DFT results

aqueous reaction Si(NH2)2F-NHSiH3 + OH⁻ (Si–N scission, SiN_x cluster model), no further explicit waters, etchant at 1 mol/L, associative path
functional: ωB97M-V/SMD//B3LYP-D4
remark: this method missed its lab check; with so few waters the separated reactants lie too high, so the etchant seems too reactive
G(reactant complex) − G(separated reactants) at 25 °C: 3.4 kJ/mol
ΔG‡(TS1) vs. separated reactants (Si–O formation, 25 °C): 31.6 kJ/mol
free energy ΔG of the reaction intermediate referenced to infinitely separated reactants (adduct, 25 °C): -44.4 kJ/mol
ΔG(separated reactants → TS2) for Si–N bond cleavage with transfer of hydrogen at 25 °C: 29.1 kJ/mol
G(product complex) − G(separated reactants) at 25 °C: -54.4 kJ/mol

gaseous GaCl3(PMe3)
functional: PBE0-D3(BJ)
molecular dipole moment: 8.36 D
highest occupied molecular orbital (HOMO) energy: -7.99 eV
calculated E_LUMO − E_HOMO: 7.28 eV
ZPE: 311.0 kJ/mol
entropy at 298 K and standard pressure: 484 J/(mol K)
ω of the strongest IR band (harmonic): 404 1/cm